First-principles data

Crystal; Case; Method; Remark; s-orbital spin population in the atom's PAW sphere [electrons]; p-projected spin density integrated over the atomic PAW sphere [electrons]
amorphous InGaZnO_x (In/Ga/Zn molar ratio 2/1/3); "O atom (neighbours Zn at 1.95 Å (which has 3 O), Zn at 1.96 Å (4 O), In at 2.18 Å (4 O); 2.54 Å from the defect) at an O vacancy (charge +1; the missing O was bonded to 1 In and 2 Zn; nearest metals Zn at 1.5 Å, In at 2.0 Å, Zn at 2.6 Å, Zn at 3.3 Å and Zn at 3.4 Å)"; LAK on r2SCAN geometries; "a learned potential made the glass; it may ionize in a larger cell; this form is never the stable one in HSE06"; 0.013; 0.108